PET-OMat-S (machine-learned potential) predicts that RhCo (space group P-6m2) ((0001)-plane biaxial strain: +2%) has a strain-induced change in total energy of 10.46 meV per atom and a mean in-plane stress σ_∥ (positive = tensile) of 6.414 GPa. PET-OMat-S (machine-learned potential) gives NiAs-type aluminum phosphide (space group P63/mmc) (under biaxial strain of +1% in the (0001) plane, other dimensions fixed) a strain-induced change in total energy of 2.487 meV per atom and a mean in-plane stress σ_∥ (positive = tensile) of 2.228 GPa. LDA gives ordered W0.5Mo0.5O3 (space group Cmcm) ((001)-plane biaxial strain: -1.5%) a strain-induced change in total energy of 10.01 meV per atom and a mean in-plane stress σ_∥ (positive = tensile) of -7.910 GPa. PBE+D3 gives ordered In0.8Al0.2As (space group I-4m2) (uniaxial ε_[100] = -2.4%, ε_⊥ = 0) a strain-induced change in total energy of 5.046 meV per atom and a uniaxial normal stress (compression negative) of -2.474 GPa.